Formula	Space group	Case	Theory	Remark	Result
polar orthorhombic (Pca21) HfO₂ with Ti on 6.25% of the cation sites	-	epitaxial constraint: polar phase (001), biaxial strain -2%, orientation of lowest energy for this phase, 1 SQS, Hf₃₀Ti₂O₆₄	r²SCAN+rVV10	-	unit-cell volume per cation site 32.83 Å³; mean in-plane stress (tensile positive) -0.3 GPa
Hf_Si defect 2.6 Å beneath the Si-terminated MnP-type RhSi(011) surface	-	indexed with b < a < c	rev-vdW-DF2	-	z(Hf) − z(top atoms of clean surface) -2.23 Å; distance of Hf from the ideal lattice position 0.35 Å; shortest d(Hf–Rh) 2.48 Å; shortest d(Hf–Si) 2.90 Å; net charge on hafnium (Bader partitioning) 1.60 e; maximum host-atom displacement Δr_max 0.57 Å
AlN(0001), with three F for every four top Al atoms	-	etch step *AlF + *N + HF(g) + H2O(g) → *AlF-F + *N-H + H2O(g) (HF splitting its H-F bond over AlF and N, with H2O as the proton's relay), initial bonds (Å) of one N at the site: Al 1.91, Al 1.93, Al 1.94, Al 1.95, cell area (nm²): 1.00	RPBE//r²SCAN+rVV10	not checked against measurements; a better way to the gas may need less; a higher saddle may lie on the way; a lower path may exist; other bonds change too; the polar slab has an unscreened field; the saddle covers only a later part of the step	overall activation energy (maximum energy rise from any state to any later state, desorption included) 2.84 eV
adsorbed H atom on CoSi(100) with mixed Co–Si termination	-	-	r²SCAN+rVV10//rev-vdW-DF2	the same calculation in rev-vdW-DF2 missed its lab check; the slab's lower magnetic state isn't used	reaction energy of formation from gaseous H₂ -0.29 eV
Al₇BN₈	Cm	Ru dopant on a B site, ordered alloy	DD-RSH-CAM	less sure for a partly filled d or f shell	charge-state transition level (+1/+2) referenced to the VBM 1.00 eV; charge-state transition level (+1/+2) under the CBM 4.92 eV; charge-state transition level (0/+1) referenced to the VBM 2.63 eV; charge-state transition level (0/+1) under the CBM 3.29 eV; charge-state transition level (−1/0) referenced to the VBM 3.23 eV; charge-state transition level (−1/0) under the CBM 2.68 eV
aqueous [Cu(C₂H₇NO)₂]⁺ ion	-	linear, singlet, ligand bound by 2 amine N, protonated at alcohol O ×2; ligand, in any protonation state: ethanolamine	ωB97M-V/SMD//B3LYP-D4 with no outer waters	-	E_HOMO -8.888 eV; E_LUMO (possibly a diffuse state) 0.822 eV; solvation energy from a continuum solvent model -246.1 kJ/mol; electric dipole moment with respect to the center of mass 5.83 D
near-interface N vacancy in Al₂O₃/GaN(0001)	-	in GaN, 1.5 Å from interface 1 (GaN (0001), Ga face, against Al₂O₃), 4 Ga neighbours	HISS	one site in one model; the defect moves or rebonds away from this site; includes a wider rearrangement of the stack; not converged with the cell's size; the same calculation in HSE06 missed its lab check	effective U for charge state +2 -1.35 eV
TiN (titanium nitride)	Fm-3m	Co interstitial defect	PBEsol on r²SCAN geometries	not checked against measurements	dissolution energy of Co, referenced to bulk Co 5.92 eV
w-AlN:La with La at 16.7% of cation sites	-	(0001) film, 0% biaxial strain, one Al₄₀La₈N₄₈ SQS, single-domain	DFT-r2SCAN	not checked against measurements	stiffness tensor element c11 287 GPa; stiffness tensor element c12 130 GPa; stiffness tensor element c13 103 GPa; stiffness tensor element c33 307 GPa; stiffness tensor element c44 81 GPa
gaseous Ni(CO)2(NH3)	-	name: amminedicarbonylnickel	ωB97M-V//ωB97X-D3(BJ)	-	change in cation energy upon geometry optimization from the neutral structure -0.62 eV
Si(110) with adsorbed H covering the rest of the surface	-	band of the Si-H stretch of SiH bonded to three Si (2 modes per cell) at the reacting site before the step BH3(g) → BH2* + H* (at two bonded surface atoms (bare Si and bare Si)), cell area 1.3 nm²	DFT-PBEsol	-	average interatomic distance in the bonds that stretch 1.510 Å
In₃Pt₂	P-3m1	at the r2SCAN equilibrium geometry	r²SCAN + SOC + Boltzmann transport with a constant mean free path	the same calculation in r2SCAN missed its lab check	weak-field ordinary Hall coefficient at 295 K with the magnetic field along the a axis 5.17 ×10⁻¹⁰ m³/C; low-field ordinary RH (295 K, H ∥ c) 5.51 ×10⁻¹⁰ m³/C; orientationally averaged weak-field ordinary Hall coefficient at 295 K 5.29 ×10⁻¹⁰ m³/C
amorphous Si₃N₄ surface with 4.3 NH₂ nm⁻² and 4.3 NH nm⁻²	-	reaction N-H* + AlCl3 → N-AlCl2* + HCl, 1.16 nm² supercell	rev-vdW-DF2//r²SCAN+rVV10	not checked against measurements; its edge-sharing tetrahedra may be unusually reactive; one patch of a glass that a learned potential made; the slab has a lower form	reaction energy from the separated reactants to the separated products -0.93 eV
amorphous InGaZnO_x (In/Ga/Zn molar ratio 2/1/3)	-	O atom (neighbours Ga at 1.80 Å (which has 4 O), In at 2.15 Å (5 O), In at 2.19 Å (5 O); 2.53 Å from the defect) at an O vacancy holding one H (charge +1; as H on metal; the missing O was bonded to 1 In, 2 Ga and 1 Zn; nearest metals Ga at 1.8 Å, Zn at 2.0 Å, Ga at 2.3 Å, In at 2.6 Å and In at 3.3 Å)	HSE06 ΔSCF on r²SCAN geometries	not checked against measurements; a learned potential made the glass; without the cell's charged background, about 0.2 eV higher per unit of positive charge	O 1s core-level binding energy shift relative to the O average in the defect-free film -0.21 eV
[Ni(C₃H₅NO₂S)(H₂O)₃]⁰(aq)	-	octahedral, triplet, ligand bound by 1 amine N, 1 carboxyl O and 1 thiol S; ligand, in any protonation state: L-cysteinate	B3LYP-D4/C-PCM with 12 explicit outer waters	-	⟨r(Ni–N_amine)⟩ 2.077 Å; Ni–O(ligand carboxyl) bond distance (mean) 2.156 Å; mean bond length from Ni to the ligand's thiol S 2.441 Å; average nickel–water bond length 2.146 Å; number of H-bonds donated by the solute to the outer waters 8; number of solute–outer water hydrogen bonds with the solute as acceptor 7
gas-phase reaction [BMe2I]2 → 2 BMe2I	-	-	PBE0-D3(BJ)	not checked against measurements	dissociation enthalpy at 298 K 17.0 kJ/mol; entropy of reaction at 298 K and 1 bar 210 J/(mol K)